DFT results

HISS run on one Cl atom replacing one O atom in amorphous In-Ga-Zn oxide (In:Ga:Zn atomic ratio 2:1:1), averaged over sites (remark: a learned potential made the glass; not checked against measurements; some of its traps are shallow in r2SCAN, and may ionise in a larger cell) finished: charge-state transition level (+/−) under the CBM = -0.36 eV
HISS run on F on O's site in amorphous In-Ga-Zn oxide (In:Ga:Zn = 10:1:1), at an O site originally bonded to Ga at 1.86 Å, In at 2.18 Å, In at 2.24 Å, In at 2.28 Å (remark: a learned potential made the glass; not checked against measurements; one site in one model; includes a lasting rearrangement of the glass) finished: charge-state transition level (+/−) under the CBM = -0.59 eV
DD-PBE0 run on N on O's site in amorphous In-Zn oxide (In:Zn = 1:5), at an O site originally bonded to Zn at 1.93 Å, Zn at 1.99 Å, Zn at 2.04 Å, Zn at 2.07 Å (remark: a learned potential made the glass; not checked against measurements, and a related check on crystals missed; a single hole may be bound too weakly; one site in one model) finished: charge-state transition level (+/0) under the CBM = 0.35 eV, charge-state transition level (0/−) under the CBM = 0.78 eV, charge-state transition level (+/0) referenced to the VBM = 2.32 eV, charge-state transition level (0/−) referenced to the VBM = 1.89 eV
HISS run on (O2)_i in a-Ga2O3, void-adjacent site where it sits as triplet O2 in charge state 0, neither O bonded to a metal (remark: a learned potential made the glass; not checked against measurements, and a related check on crystals missed; one site in one model) finished: charge-state transition level (0/2−) under the CBM = 1.36 eV, charge-state transition level (0/−) under the CBM = 1.36 eV, charge-state transition level (−/2−) under the CBM = 1.37 eV
DD-PBE0 run on an O vacancy in amorphous InGaZnO4 (cooled at 3 K/ps), 168-atom sample no. 5 (remark: a learned potential made the glass; not checked against measurements) finished: CTL (+2/0) depth from the CBM, most stable site at each charge = 0.16 eV
HSE06 (relaxed in HSE06) run on interstitial O2 molecule in 1:1:2 amorphous In-Ga-Zn oxide (ratio In:Ga:Zn), void-adjacent site where it sits as triplet O2 in charge state 0, neither O bonded to a metal (remark: a learned potential made the glass; not checked against measurements, and a related check on crystals missed; one site in one model) finished: charge-state transition level (0/2−) under the CBM = 0.37 eV, charge-state transition level (0/−) under the CBM = 0.61 eV, charge-state transition level (−/2−) under the CBM = 0.12 eV
HSE06 (relaxed in HSE06) run on interstitial O in amorphous In-Ga-Zn-O with an In:Ga:Zn atomic ratio of 1:2:1, at a site where it rests at charge 0 as a peroxide ion, with O bonded to Ga at 1.91 Å, Zn at 1.94 Å, and O bonded to Ga at 1.87 Å (remark: a learned potential made the glass; not checked against measurements, and a related check on crystals missed; the RPA puts such levels lower in energy; one site in one model) finished: charge-state transition level (0/2−) under the CBM = 1.16 eV
DFT (r2SCAN) run on interstitial O in amorphous In-Ga-Zn-O with an In:Ga:Zn atomic ratio of 1:3:6, site forming a peroxide in charge state 0, one O bonded to Ga (1.88 Å) and Zn (2.04 Å), the other to Ga (1.99 Å) and Zn (2.00 Å) (remark: a learned potential made the glass; not checked against measurements, and a related check on crystals missed; a single hole may be bound too weakly; one site in one model; a lower form of another sort isn't counted) finished: charge-state transition level (0/−) under the CBM = 0.66 eV, charge-state transition level (−/2−) under the CBM = 1.18 eV, charge-state transition level (0/−) referenced to the VBM = 0.79 eV, charge-state transition level (−/2−) referenced to the VBM = 0.28 eV
hybrid DFT (HSE06) run on F-for-O substitution in amorphous Ga-Zn oxide with 2 Ga to every 1 Zn, O site originally coordinated by two Ga at 1.85 and 2.03 Å and two Zn at 2.12 and 2.15 Å (remark: a learned potential made the glass; not checked against measurements; one site in one model; includes a lasting rearrangement of the glass) finished: charge-state transition level (+/−) under the CBM = -0.52 eV
HISS run on O-site F dopant in a-In2O3, averaged over sites (remark: a learned potential made the glass; not checked against measurements; some sites trap no further electrons; some of its traps are shallow in r2SCAN, and may ionise in a larger cell) finished: charge-state transition level (+/−) under the CBM = -0.94 eV
HSE06 (relaxed in HSE06) run on self-trapped holes (a peroxide at charge +2) in amorphous In-Zn oxide (In:Zn = 2:1), on atoms within a few Å of an O site at the top of the valence band, originally bonded to Zn at 1.88 Å, Zn at 1.90 Å, In at 2.05 Å (remark: a learned potential made the glass; not checked against measurements, and a related check on crystals missed; one site in one model) finished: charge-state transition level (2+/0) under the CBM = 1.06 eV, charge-state transition level (2+/0) referenced to the VBM = 0.93 eV
hybrid DFT (HSE06) run on self-trapped-hole peroxide state (q = +2) in a-In-Ga-Zn-O with In:Ga:Zn = 1:1:4, in the few-Å vicinity of a VBM O atom, initially threefold coordinated (Zn 1.86 Å, Zn 1.89 Å, In 1.97 Å) (remark: a learned potential made the glass; not checked against measurements, and a related check on crystals missed; one site in one model) finished: charge-state transition level (2+/0) under the CBM = 2.03 eV, charge-state transition level (2+/0) referenced to the VBM = 0.35 eV